Calculated properties

compound & system & theory & remark & core-level Mo 3d5/2 binding energy (from the Fermi level, calibrated to one measured line) [eV] & core-level Mo 3d5/2 binding-energy shift (relative to the substrate's own line) [eV] \\
\hline
pristine Mo(110) & surface Mo atom (bonded to 10 Mo, and to C and Ru of the adsorbate; level with the adsorbate-free surface's top heavy atom) beside intact adsorbed (2,4-dimethylpentadienyl)(ethylcyclopentadienyl)ruthenium, coverage 0.89 per nm² & RPBE ΔSCF on r2SCAN+rVV10 geometries & its lab check passed, but had no case like this; partly dissociated, with a bond stretched by over 18% & 227.79 & -0.11 \\